DFT results

- Cl$_{6}$GaNaU (P-31c): r2SCAN+U electron density of states mass 16 m_e, effective density of conduction states at 300 K 1.7e+21 per cm³, distance to the next conduction band of its spin 0.00 eV, distance to the conduction bottom of the other spin 0.93 eV, hole mass 2.5 m_e, hole density of states mass 1.8 m_e
- AgBa$_{2}$O$_{6}$Pu (C2/m): r2SCAN meta-GGA electron density of states mass 6.1 m_e, effective density of conduction states at 300 K 3.8e+20 per cm³, distance to the next conduction band of its spin 0.01 eV, hole mass 3.8 m_e, hole density of states mass 5.6 m_e, effective density of valence states at 300 K 3.3e+20 per cm³